| Formula | Symmetry | Case | Method | Remark | Result | experiment |
|---|---|---|---|---|---|---|
| Ti5Cu3Ga2 | P3m1 | - | rev-vdW-DF2 | - | mean density of states in a window of roughly ±0.2 eV centred on EF 0.816 states/eV per atom; spin polarization around the Fermi energy -1.67 %; maximum site-projected spin moment 0.207 μB | - |
| AlBPSb | #6 | - | PBEsol | doubtful: the k-mesh, or the interpolation on it, may be too coarse | mean density of states in a window of roughly ±0.2 eV centred on EF 0.141 states/eV per atom | - |
| Y2Zn2Pb | #127 | - | HSE06 | doubtful | mean density of states in a window of roughly ±0.2 eV centred on EF 0.317 states/eV per atom | - |
| cubic perovskite strontium ferrate(IV) | - | (001) plane strained biaxially by -1% | HLE17 | - | mean density of states in a window of roughly ±0.2 eV centred on EF 0.190 states/eV per atom; spin polarization around the Fermi energy 13.02 %; maximum site-projected spin moment 3.396 μB | unstrained SrFeO3 (perovskite, Pm-3m): ordered moment = 2.7 μB (for Fe, 77 K, helical spin structure) |
| Li2CdSn | F-43m | on the lattice of Li2MgSn | MS0 | - | mean density of states in a window of roughly ±0.2 eV centred on EF 0.109 states/eV per atom | - |
| LiSc4Co2 | #166 | fixed LiSc4Ir2 cell | WC | - | mean density of states in a window of roughly ±0.2 eV centred on EF 0.973 states/eV per atom | - |
| Sr2NiCu | P63/mmc | - | r²SCAN | - | mean density of states in a window of roughly ±0.2 eV centred on EF 0.753 states/eV per atom; polycrystalline shear modulus in the Voigt-Reuss-Hill approximation 10.91 GPa; Hill Young's modulus EH 28.74 GPa; elastic stiffness coefficient c11 61.71 GPa; elastic stiffness coefficient c12 24.40 GPa; elastic stiffness coefficient c13 9.58 GPa | - |
| Fe3PtNi4 | #47 | under uniaxial strain of +1% in the [100] direction | r²SCAN | - | mean density of states in a window of roughly ±0.2 eV centred on EF 0.675 states/eV per atom; spin polarization around the Fermi energy -56.85 %; maximum site-projected spin moment 3.144 μB | - |
| Ti4FeAl5 | P4/mmm | on the lattice of Mn4FeAl5 | PBEsol | - | mean density of states in a window of roughly ±0.2 eV centred on EF 0.820 states/eV per atom | - |
| Ba3CoC4 | #12 | - | r2SCAN+rVV10 | - | mean density of states in a window of roughly ±0.2 eV centred on EF 0.400 states/eV per atom | - |
| VNiSi3 | P2/m | - | PBEsol | - | mean density of states in a window of roughly ±0.2 eV centred on EF 0.544 states/eV per atom; spin polarization around the Fermi energy 47.10 %; maximum site-projected spin moment 1.040 μB | - |
| Ca4Au3Sb | #139 | - | LDA | - | mean density of states in a window of roughly ±0.2 eV centred on EF 0.442 states/eV per atom | - |
| ordered Hf0.5Ti2.5Sn2 | #83 | - | HSE06 | - | mean density of states in a window of roughly ±0.2 eV centred on EF 0.596 states/eV per atom | - |
| Sc2MnRh3 | #65 | - | optB88-vdW | - | mean density of states in a window of roughly ±0.2 eV centred on EF 0.330 states/eV per atom; spin polarization around the Fermi energy 27.20 %; maximum site-projected spin moment 3.660 μB | - |
| CoAgRu6 | #10 | fixed CoAgCu6 cell | PBEsol | - | mean density of states in a window of roughly ±0.2 eV centred on EF 0.949 states/eV per atom; spin polarization around the Fermi energy -13.90 %; maximum site-projected spin moment 0.932 μB | - |
| MgPdAu6 | #139 | - | r²SCAN | - | mean density of states in a window of roughly ±0.2 eV centred on EF 0.290 states/eV per atom | - |
| ordered CdSe0.8Te0.2 | #139 | fixed Sn5Se4Te cell | PBEsol | - | mean density of states in a window of roughly ±0.2 eV centred on EF 0.421 states/eV per atom | - |
| LuNb2Al4 | #139 | - | N12-SX | - | mean density of states in a window of roughly ±0.2 eV centred on EF 0.303 states/eV per atom | - |
| Cu4Rh | #87 | - | vdW-DF-cx | - | mean density of states in a window of roughly ±0.2 eV centred on EF 0.485 states/eV per atom | - |
| L12 trinickel silicide | - | under +1.2% shear between [110] and [001] | HSE06 | - | mean density of states in a window of roughly ±0.2 eV centred on EF 0.329 states/eV per atom; mean magnitude of the group velocity on the Fermi surface 1.933 10⁵ m/s; E_strain 0.655 meV atom⁻¹; τ 1.673 GPa | - |
| InGa2Se4 | P-42m | -1.2% biaxial strain in the (100) plane | HSE06 | - | mean density of states in a window of roughly ±0.2 eV centred on EF 0.273 states/eV per atom | - |
| Rb2WClI2Br3 | #42 | under uniaxial strain of -0.5% in the [100] direction | r²SCAN | - | mean density of states in a window of roughly ±0.2 eV centred on EF 1.172 states/eV per atom | - |
| GdNiSi | #109 | - | HSE06 | - | mean density of states in a window of roughly ±0.2 eV centred on EF 0.517 states/eV per atom; spin polarization around the Fermi energy 11.34 %; maximum site-projected spin moment 7.079 μB | - |
| YbNi2Ge2 | I4/mmm | +3% uniaxial strain along [001], other dimensions held | PBEsol | - | mean density of states in a window of roughly ±0.2 eV centred on EF 0.642 states/eV per atom; E_strain 7.067 meV atom⁻¹; σ (uniaxial, tension positive) 4.617 GPa | - |